Computed values

[PBEsol (partly with r²SCAN force constants) + T-matrix and Boltzmann transport] MgO (magnesium oxide) (Fm-3m, #225), B replacing O, charge state +3, off-site B (interstitial–vacancy-like), free-carrier scattering neglected, defect concentration 1×10²⁰ cm⁻³ (remark: the same calculation in r2SCAN missed its lab check on dopants that give free carriers): avg. phonon-defect scattering rate (ΔM only, f = 2 THz) = 0.0040 ns⁻¹, avg. phonon-defect scattering rate (ΔM only, f = 3 THz) = 0.019 ns⁻¹, avg. phonon-defect scattering rate (ΔM only, f = 4 THz) = 0.056 ns⁻¹, avg. phonon-defect scattering rate (ΔM only, f = 6 THz) = 0.22 ns⁻¹, avg. phonon-defect scattering rate (ΔM only, f = 8 THz) = 0.32 ns⁻¹, avg. phonon-defect scattering rate (ΔM only, f = 12 THz) = 12 ns⁻¹
[PBE0-D3(BJ)//ωB97X-D3(BJ)] gas-phase dissociative electron attachment e⁻ + Hmmp → (CH3)2COH + CH2OMe⁻ (rearranged), parent molecule: 1-methoxy-2-methyl-2-propanol (remark: not checked against measurements): 0 K thermochemical threshold energy = 1.59 eV
[rev-vdW-DF2] (2×1)-reconstructed Si(100) surface with each dimer atom capped by a single H, band of the rock of CH3 bonded to Si (mixed with the antisymmetric Si-C stretch of CH3 bonded to Si; the 3rd highest in wavenumber of 3 such; 3 modes per cell) at the reacting site after the step Si-H* + SiMe3(NMe2) → Si-SiMe3* + HNMe2, 1.2 nm² per periodic cell (remark: not checked against measurements; the product may have lower forms): surface-normal component of the infrared intensity per cell = 1.1 km/mol
[TASK on r²SCAN geometries] heavily P-doped 4H-SiC (P6_3mc) with 2.78% substitution on the C sublattice (1.3×10²¹ cm⁻³), periodic neutral impurity centers of 3m symmetry, hexagonal site with a first shell of 4 Si, pristine r2SCAN lattice vectors, non-SOC calculation (remark: not checked against measurements; another form is close in energy, and other methods may prefer it): host-core-aligned shift of the valence band maximum (VBM) with doping = 0.009 eV, Bloch character retained by the valence band edge = 97 %, P character at the top of the valence band = 5.2 %, ΔE_CBM (doped minus undoped, host cores aligned) = -0.166 eV, remaining spectral weight at the bottom of the conduction band = 98 %, CBM weight on P = 3.1 %
[PBEsol] amorphous SiO2 slab bearing 4.1 OH per square nanometer of surface, band of the bend of OH bonded to Si (the lower in wavenumber of 2 such; one mode per cell) at the reacting site before the step O-H* + O-Hf(C5H5)(NMe2)2* → (O)2Hf(C5H5)(NMe2)* + HNMe2 (earlier: HfCp(NMe2)3 binds at O-H and loses NMe2 as HNMe2), 1.5 nm² per periodic cell (remark: not checked against measurements; one small patch, and a learned potential made the glass; rough, from few k-points): IR band intensity per simulation cell (sum over both field directions parallel to the surface) = 31 km/mol
[CCSD(T)//ωB97X-D3(BJ)] gas-phase dissociative ionization e⁻ + SnMeF3 → SnF3 + CH3⁺ + 2 e⁻ (remark: not checked against measurements): 0 K thermochemical threshold energy = 12.94 eV
[DD-RSH-CAM] B-niobium(V) oxide (C2/c, #15), P at an interstitial site (remark: a lower state may be missing; an unsure finite-size correction; this method missed its lab check): (5+/4+) transition level above the valence band = 3.63 eV, (5+/4+) transition level below the conduction band = 1.33 eV
[rev-vdW-DF2] an adlayer of atomic Si on Si-terminated CoSi2(111), 1.12 nm² cell (remark: not checked against measurements): mean formation energy per adsorbate at 0.9 per nm², against SiH4(g) and H2(g) = -0.27 eV, mean formation energy per adsorbate at 16.1 per nm², against SiH4(g) and H2(g) = -0.33 eV, mean formation energy per adsorbate at 21.5 per nm², against SiH4(g) and H2(g) = 0.15 eV
[HSE06 (relaxed in HSE06)] substitutional nitrogen impurity (N_O) in amorphous Ga2O3, site: O, original coordination: 3 Ga (1.81, 1.87, 1.92 Å), Fermi level: CBM, reference states: ½N2 and ½O2 (remark: a learned potential made the glass; not checked against measurements, and a related check on crystals missed; one site in one model): E_form, charge state +1 = 6.57 eV, E_form, charge state 0 = 4.87 eV, E_form, charge state -1 = 3.11 eV
[PBEsol] wurtzite Al0.67Sc0.33N doped with 16.7% Ga on the cation sites, (0001) film, equibiaxial strain -1%, one SQS realization (Al24Sc16Ga8N48), single polarization domain (remark: not checked against measurements): stress-form piezoelectric constant (e33) = 2.03 C/m2, stress-form piezoelectric constant (e31) = -0.74 C/m2, stress-form piezoelectric constant (e15) = -0.33 C/m2, e31,f = -1.93 C/m2
[r²SCAN] ZrC (zirconium carbide) (Fm-3m, #225), Cu diffusion via vacancies, substitutional on the Zr site, paired with a Zr vacancy, chemical potentials limited by the elemental phases or spontaneous vacancy formation, competing compounds neglected (remark: this method missed its lab check; a lower path may be missing; diffusion in real samples may be far faster): Zr-rich activation energy for diffusion via equilibrium vacancies = 8.10 eV, C-rich activation energy for diffusion via equilibrium vacancies = 6.96 eV
[r²SCAN+rVV10] wurtzite Al0.67Sc0.33N co-doped with Mg (4.17% of cation sites) and Si (4.17% of cation sites), no applied stress, one SQS realization with cell contents Al28Sc16Si2Mg2N48 (remark: this method missed its lab check): ion-clamped dielectric constant perpendicular to c = 4.97, electronic contribution-only relative permittivity ε∞,33, 3 ∥ c = 5.21
[transition-state theory on rev-vdW-DF2//r²SCAN+rVV10] W (110), bare, Hf(NO3)4 adsorbed on a full inhibitor layer of acetic acid (bound by AcOH → C2H3O2* + ½ H2; 7.4 per nm²), less one molecule per cell,, in-plane cell area 1.48 nm² (remark: not checked against measurements; the adsorbed precursor is ionized, so this holds only at about one per cell; with estimated vibrations): Ea(molecular desorption, 250 °C) in the Arrhenius rate law = 0.93 eV, lg(k_des/s⁻¹), molecular desorption, T = 150 °C = 6.6, lg(k_des/s⁻¹), molecular desorption, T = 250 °C = 8.7, lg(k_des/s⁻¹), molecular desorption, T = 350 °C = 10.1
[TASK] Mg on Ga's site with added H near the interface of amorphous SiO2 on amorphous InGaZnO4 (model 2), z = 3.9 Å into amorphous InGaZnO4, with z = 0 at interface 1 (remark: one site in one model; shallow levels aren't counted): charge state stable throughout the band gap of amorphous InGaZnO4 = 0.00 e
[LAK on r²SCAN geometries] amorphous In-Ga-Zn oxide (In:Ga:Zn = 4:2:3), O atom (bonded to 2 In and 1 Zn; 3.82 Å from the defect) at interstitial H (charge -1; as a hydroxyl; nearest metals Zn at 2.3 Å, Ga at 2.3 Å, Zn at 2.6 Å, Zn at 2.7 Å and In at 2.7 Å) (remark: such values missed their lab check; a learned potential made the glass; metals trap two of the electrons, and in HSE06 such forms are almost never as stable as charge +1): oxygen-17 quadrupolar coupling C_Q = 5.29 MHz
[HSE06 on r²SCAN geometries] low-density amorphous structure of InGaZnO4 at 4.75 grams per cubic centimetre, Zn atom (neighbours O at 1.86, 1.88 and 2.02 Å; H at 1.65 Å; nearest metal Ga at 3.06 Å; 1.65 Å from the defect) at interstitial H (charge 0; as H on metal; nearest metals Zn at 1.6 Å, In at 2.1 Å, Zn at 3.2 Å, In at 3.5 Å and Ga at 3.6 Å) (remark: a learned potential made the glass; the structure isn't a minimum in HSE06; this form is never the stable one in HSE06): atomic s spin population ρs in the PAW sphere = -0.020 electrons, p spin population ρp inside the atom's PAW sphere = 0.014 electrons, d-orbital spin population in the atom's PAW sphere = 0.099 electrons
[r²SCAN] H_i in a-In-Ga-Zn-O (In:Ga:Zn = 2:1:1), charge +1, hydroxyl O bonded to Zn at 2.01 Å and In at 2.29 and 2.40 Å, next O at 1.77 Å from H (remark: a learned potential made the glass; this method's wavenumbers just missed their lab check): ω(O-H), harmonic stretch = 3179 cm-1, d_O-H = 0.993 Å, Bader net charge on hydrogen = 0.59 e
[ωB97M-V//ωB97X-D3(BJ)] the gas-phase dissociation PHMe⁻ → PMe⁻ + H (remark: not checked against measurements): energy change on dissociation at 0 K = 3.47 eV
[r²SCAN+rVV10] wurtzite AlN doped with 50% Sc on the cation sites, (0001) film, εxx = εyy = 0%, single SQS cell (Al24Sc24N48): cell volume normalized per cation site = 23.89 Å³, unit-cell c/a ratio = 1.423, mean internal coordinate u = 0.4207, σ∥ (mean in-plane stress, tensile positive) = 0.0 GPa
[PBEsol] adsorbed Mo monomer on a pseudomorphic Rh double layer on Ir(111) (remark: the added element's arrangement is assumed): dTS(ad–Rh), shortest, lowest-barrier hop = 2.22 Å, perpendicular height at the transition state for the most favourable hop, referenced to the clean surface's highest atom = 1.59 Å, net Bader charge at the saddle point of the lowest-energy hopping path = 0.69 e, abs(μ_spin) on the adatom (Hirshfeld, easiest-hop saddle) = 0.00 μ_B
[PBE0-D3(BJ)//ωB97X-D3(BJ)] gas-phase dissociative electron attachment e⁻ + InMe2(CH2tBu) → InMe(CH2tBu) + CH3⁻ (remark: not checked against measurements): 0 K thermochemical threshold energy = 2.68 eV
[scalar-relativistic Hartree-Fock] isolated system of one neutral helium atom and one neutral iodine atom, lowest-energy electronic solution found, head-on encounter, energy as ECM (remark: not checked against measurements): internuclear separation at closest approach for E = 1000 eV = 0.2904 Å, internuclear separation at closest approach for E = 3000 eV = 0.1663 Å
[scalar-relativistic MP2] isolated system of one neutral sulfur atom and one neutral yttrium atom, CM-frame energies, classical scattering off the repulsive wall of the lowest electronic state found (remark: not checked against measurements; less sure, as one determinant describes the pair poorly): elastic momentum-transfer cross section Qm at 100 eV = 4.04 Å², elastic momentum-transfer cross section Qm at 300 eV = 2.41 Å², elastic momentum-transfer cross section Qm at 1000 eV = 1.15 Å², elastic momentum-transfer cross section Qm at 3000 eV = 0.550 Å²
[PBEsol on r²SCAN+rVV10 geometries] Ruddlesden-Popper form of Sr5Ti4O13, (001) film clamped to the lattice of SrRuO3, space group Ccc2, the ideal Ruddlesden-Popper cell's axes a ≤ b (remark: not checked against measurements; its symmetry isn't settled): site-averaged aa component of the Sr Born effective charge tensor = 2.48 e, bb component of the Born effective charge tensor averaged over Sr sites = 2.48 e, Born effective charge along c averaged over all Sr ions = 2.65 e, site-averaged aa component of the Ti Born effective charge tensor = 7.11 e, bb component of the Born effective charge tensor averaged over Ti sites = 7.11 e, Born effective charge along c averaged over all Ti ions = 6.46 e